First-principles data

R$\bar{3}$m PtCoO$_2$(0001) grown on R$\bar{3}$m Ba$_3$As$_2$O$_8$(0001) by r2SCAN+rVV10 (remark: this method failed a lab check: work of separation) => interfacial work of separation 1.16 J/m²
Zn(0001)/single-layer ZrS$_2$ junction by r2SCAN+rVV10 => unrelaxed work of separation W$_{sep}$ 0.511 J/m², monolayer–substrate separation 2.89 Å, work function Φ of the contact 4.48 eV, ΔE$_{vac}$ on adding the sheet 0.808 eV
CoSi$_2$/BeTe(001) Schottky junction by r²SCAN => interface energy per unit area 1.61 J/m²
C2/c GdNbO$_4$(010) grown on Pmc2$_1$ InGaN$_2$(010) [wurtzite (10-10)] by r2SCAN+rVV10 => interfacial work of separation 1.74 J/m², shortest interfacial contact distance 2.14 Å, interface dipole potential -0.00366 eV